Calculated properties

With r²SCAN, we obtain for the SrCdSnH2 (11-20) surface (P3m1) (7.1 Å thin film) a γ_surf of 0.55 J/m^2. With MACE-MPA-0 (machine-learned potential), we obtain for the Hg5Se4Te (100) surface (I-4m2) (8.8 Å thin film) a γ_surf of 0.11 J/m^2. Calculations on the (001) surface of TiCu2 (Cmcm) (10.9 Å film) with PBEsol yield a γ_surf of 1.85 J/m^2. As measured, ZnTe (F-43m) has a surface energy of 0.56 J/m² ((110) face, fracture energy, fracture experiments). Calculations on the wurtzite ZnTe (10-10) surface (11.1 Å thin film) with PBE+D3(BJ) (remark: doubtful: it includes the strain energy of another functional's geometry) yield a γ_surf of 0.42 J/m^2. Calculations on the β1-NiZn (110) surface (3.8 Å thin film) with r²SCAN yield a γ_surf of 1.78 J/m^2. Calculations on the (100) surface of PdAu3 (I4/mmm) (8.1 Å film) with r²SCAN (remark: doubtful: it includes the strain energy of another functional's geometry) yield a γ_surf of 1.19 J/m^2. Calculations on the Ru3Ga4 (001) surface (C2/m) (9.6 Å thin film) with PBEsol yield a γ_surf of 1.62 J/m^2. In the lab, Fe (fcc, Fm-3m) shows a mean surface energy of 2.2 J/m². With revPBE, we obtain for the (001) surface of fcc Fe (Fm-3m) (3.5 Å film) (remark: not the ground state) a γ_surf of 1.81 J/m^2.